Simulation summary

La3Al2I2 [P-1]
functional: HSE06 hybrid DFT
electronic density of states near the Fermi level (within about 0.4 eV): 0.471 states/eV per atom